Calculated properties

formula  system  functional  remark  layer 6 character of the valence-band maximum (bottom layer = 1) [%]  EC − E_vac,top at 0.63 of the Γ→K path [eV]  projected weight of the lowest-energy conduction band state on layer 1 from the bottom [%]  projected weight of the lowest-energy conduction band state on layer 2 from the bottom [%]  projected weight of the lowest-energy conduction band state on layer 3 from the bottom [%]  projected weight of the lowest-energy conduction band state on layer 4 from the bottom [%]
6-layer stack of H-MoTe2 in AbA BcB CaC AbA BcB CaC stacking  sites lettered from the bottom, anions in capitals  rev-vdW-DF2 with spin-orbit coupling  not checked against measurements  98  -4.352  29  40  22  7